clean tungsten (110) surface, reaction MoOCl4 → MoOCl3* + Cl* at a full inhibitor layer of butanal (bound by butanal → C4H7O* + ½ H2; 4.0 per nm²), 1.48 nm² supercell, gas pressure 10 Pa by transition-state theory on optB88-vdW//r2SCAN+rVV10 (remark: not checked against measurements; from a constrained structure, not a true saddle; the adsorbed precursor is ionized, so this holds only at about one per cell; the inhibitors move aside, over an unknown barrier; the top may be a constrained point on the way into the layer; with estimated vibrations) → log10 k$_{fwd}$ (k$_{fwd}$ in s⁻¹, adsorbed reactant) at 400 °C 9.9
clean ruthenium (0001) surface, reaction Hf(OtBu)4 → Hf(OtBu)3* + OtBu* (Hf(OtBu)4 = tetrakis(tert-butoxo)hafnium) at a full inhibitor layer of acetic acid (bound by AcOH → C2H3O2* + ½ H2; 7.6 per nm²), less one molecule per cell,, 1.57 nm² supercell, gas pressure 10 Pa by transition-state theory on optB88-vdW//r2SCAN+rVV10 (remark: not checked against measurements; from a constrained structure, not a true saddle; with estimated vibrations) → log10 k$_{fwd}$ (k$_{fwd}$ in s⁻¹, adsorbed reactant) at 250 °C -24.1